At the ωB97M-V//ωB97X-D3(BJ) level, the reaction POCl(g) + e⁻ → PO⁺(g) + Cl⁻(g) + e⁻ (remark: not checked against measurements) shows a thermochemical threshold energy at 0 K of 8.54 eV.
According to r2SCAN+rVV10, the etch step *InF4 + *O + HF(g) + HF(g) → *InF4-F + *O-H + HF(g) (HF splitting its H-F bond over InF4 and O, with a second HF as the proton's relay) on fluorinated bixbyite In2O3(111), with 10.1 F per nm² (1.78 nm² cell) (remark: the saddle covers only a later part of the step; the saddle may be that of another motion; the surface has many forms, and lower ones may exist) has a zero-point correction to the transition-state energy (relative to the separated reactants) of 0.18 eV.
According to HSE06 on r2SCAN geometries, an In atom (bonded to 5 O; 3.03 Å from the defect) at interstitial H (charge -1; as H on metal; nearest metals Zn at 1.7 Å, Ga at 1.9 Å, Zn at 2.6 Å, Ga at 2.9 Å and In at 3.0 Å) in amorphous In-Ga-Zn oxide (In:Ga:Zn = 1:2:1) (remark: such values missed their lab check, which had only other elements; a learned potential made the glass; usually not the lowest form at this charge; includes a lasting rearrangement of the glass) has a quadrupole coupling C_Q of ¹¹⁵In of -293 MHz.
At the r2SCAN+rVV10 level, a C atom (in C4H8O; bonded to 2 H and 2 C; one of 2 alike) of reacted butanal (inserted into a surface Si-O bond) on amorphous SiO$_2$ with 4.1 F atoms/nm² (adsorbed at an areal density of 0.69/nm²) (remark: one small patch, and a learned potential made the glass; the surface is metastable, as it has a lower form; other products may be lower) shows a bond length C-H of 1.09 Å, a shortest bond length C-C of 1.51 Å, a longest bond length C-C of 1.52 Å and a height above the adsorbate-free surface's top heavy atom of 0.2 Å.
At the rev-vdW-DF2 level, SiClI* on the Si-terminated RhSi(011) surface (MnP structure type, axes b < a < c) shows a net Bader charge on the adsorbate of 0.28 e, a work function change on adsorption (one adsorbate per 1.58 nm²) of -0.04 eV and a highest harmonic wavenumber of the adsorbate of 512 cm-1.
At the hybrid DFT (HSE06) level, W at the In position next to a Zn-site vacancy in InGaZnO$_4$ (indium gallium zinc oxide) [P2/m, monoclinic] (cation-ordered supercell, global-minimum configuration found per charge state) (remark: the supercell may bias an open shell's anisotropy; not checked against measurements) shows a change in formation energy at a hydrostatic volume change of -1.5% (charge 0) of -70 meV, a change in formation energy at a hydrostatic volume change of +1.5% (charge 0) of 30 meV, a change in formation energy at -2% biaxial strain in the (001) plane (charge 0) of -30 meV, a change in formation energy at +2% biaxial strain in the (001) plane (charge 0) of -38 meV, a change in formation energy at -1% strain under uniaxial stress along [100] (charge 0) of 39 meV and a change in formation energy at +1% strain under uniaxial stress along [100] (charge 0) of -54 meV.
According to DFT (LDA), wurtzite-type AlN with magnesium substituted on 25% and tantalum on 12.5% of the cation sites ((0001) film, biaxial strain ε = +1%, one quasi-random cation arrangement in an Al$_{30}$Mg$_{12}$Ta$_6$N$_{48}$ cell) (remark: not checked against measurements) has a lattice constant a of 3.233 Å and a lattice constant c of 4.944 Å.
According to RPBE on r2SCAN geometries, substitutional rhodium on an tantalum site in a-TaB$_2$ (mean of the per-site values) (remark: not checked against measurements; a learned potential made the glass; some hops differ from the host atom's; sites were chosen for an easy hop of the host's atom) has a binding energy to a neighbouring Ta vacancy (positive if they attract) of -0.09 eV and an activation energy of the vacancy hop relative to Ta's own (barrier difference less binding) of -1.18 eV.
At the r2SCAN-D4//ωB97X-D3(BJ) level, gaseous NiH2 (name: nickel dihydride) (remark: a ground state's spin is unsure) shows an electronic energy of the singlet relative to the triplet of 0.05 eV.
At the transition-state theory on optB88-vdW//r2SCAN+rVV10 level, WF6 adsorbed on a full inhibitor layer of acetylacetone (enol) (bound by Hacac → C5H7O2* + ½ H2; 3.4 per nm²), less one molecule per cell, on clean TiN(100) (supercell area of 1.78 nm²) (remark: not checked against measurements; it binds more strongly between the inhibitors; its electronic state is in doubt; the adsorbed precursor is ionized, so this holds only at about one per cell; with estimated vibrations) shows a Arrhenius activation energy of molecular desorption (400 °C) of 1.08 eV, a log10 of the rate constant of molecular desorption in s⁻¹ (250 °C) of 5.0, a log10 of the rate constant of molecular desorption in s⁻¹ (400 °C) of 7.4 and a log10 of the rate constant of molecular desorption in s⁻¹ (550 °C) of 8.8.
At the DFT (LDA) level, Zr-doped wurtzite AlN with Zr on 6.25% of cation sites and charge-compensating vacancies on 2.08% of cation sites ((0001) film, biaxial strain ε = 0%, one quasi-random cation arrangement in an Al$_{44}$Zr$_3$N$_{48}$ cell) (remark: not checked against measurements) shows a lattice constant a of 3.134 Å and a lattice constant c of 4.920 Å.
At the hybrid DFT (HSE06) level, O vacancy in amorphous In–Ga–O with a cation ratio In:Ga of 3:1 (simulation cell of 180 atoms, sample ID 8) (remark: a learned potential made the glass; not checked against measurements; the RPA puts such levels lower in energy; corrected for the glass's own relaxation) shows a transition level below conduction band (+2/0, between each charge's most stable site) of -0.61 eV.